According to r2SCAN, Nb6MnAl2 (P-62m) has a states at the Fermi level of 0.75 per eV per atom. According to r2SCAN, HfCrRh14 (P4/mmm) has a states at the Fermi level of 1.06 per eV per atom. According to r2SCAN+rVV10, CaY5Te6 (No. 12) has a states at the Fermi level of 0.47 per eV per atom. At the r2SCAN level, YGa5 (Cmmm) shows a states at the Fermi level of 0.38 per eV per atom. According to r2SCAN, Mg3Si2 (P4/mbm) has a states at the Fermi level of 0.23 per eV per atom. At the r2SCAN level, beta-WP2 shows a states at the Fermi level of 0.18 per eV per atom. According to r2SCAN, Ce2Tc2Si2C (No. 12) has a states at the Fermi level of 0.77 per eV per atom. According to r2SCAN, Y3Mg3CuAuAl (No. 174) has a states at the Fermi level of 0.57 per eV per atom. According to r2SCAN, La2Ga2Sn (No. 63) has a states at the Fermi level of 0.35 per eV per atom. At the r2SCAN level, Ir5PdAl6 (No. 65) shows a states at the Fermi level of 0.29 per eV per atom. At the r2SCAN+rVV10 level, SrCaCo (C2/m) shows a states at the Fermi level of 0.55 per eV per atom. At the r2SCAN level, V5MnRu6 (No. 65) shows a states at the Fermi level of 0.80 per eV per atom. According to r2SCAN, La2NiIr3 (R-3m) has a states at the Fermi level of 0.57 per eV per atom. At the r2SCAN level, La2IrGa3 (Fmmm) shows a states at the Fermi level of 0.66 per eV per atom. According to r2SCAN, Zr3Co2 (No. 12) has a states at the Fermi level of 0.73 per eV per atom. At the r2SCAN+rVV10 level, Na3Ce3InS8 (No. 166) shows a states at the Fermi level of 0.99 per eV per atom. According to r2SCAN, Ni12CuB5 (No. 71) has a states at the Fermi level of 0.48 per eV per atom. At the r2SCAN level, ordered Sc3In0.25Al0.75 (No. 123) shows a states at the Fermi level of 0.72 per eV per atom. At the r2SCAN level, PtZnBi (No. 216) shows a states at the Fermi level of 0.32 per eV per atom. At the r2SCAN level, Zr5AgGe3 (P63/mcm) shows a states at the Fermi level of 0.38 per eV per atom. At the r2SCAN level, MnPdRhO6 (No. 163) shows a states at the Fermi level of 0.29 per eV per atom. At the r2SCAN+rVV10 level, Tl2UTe3 (No. 12) shows a states at the Fermi level of 0.17 per eV per atom. According to r2SCAN, Fe4GaSb12 (No. 204) has a states at the Fermi level of 0.25 per eV per atom. According to r2SCAN, TaV4Fe5 (No. 123) has a states at the Fermi level of 0.76 per eV per atom. At the r2SCAN level, La2Mg4NiRh (No. 38) shows a states at the Fermi level of 0.64 per eV per atom. At the r2SCAN level, Ni5PdSbTe2 (No. 107) shows a states at the Fermi level of 0.50 per eV per atom. At the r2SCAN+rVV10 level, La3Au2As4 (No. 12) shows a states at the Fermi level of 0.30 per eV per atom. According to r2SCAN, Ag2In2Bi (No. 127) has a states at the Fermi level of 0.37 per eV per atom. At the r2SCAN+U level, cubic perovskite SrFeO3 (Pm-3m) shows a states at the Fermi level of 0.11 per eV per atom. According to r2SCAN, ZrTiAs2 (P63mc) has a states at the Fermi level of 0.41 per eV per atom. According to r2SCAN, La2CuGa10 (No. 139) has a states at the Fermi level of 0.22 per eV per atom. At the r2SCAN+rVV10 level, Pa2Se4Cl (No. 46) shows a states at the Fermi level of 0.25 per eV per atom.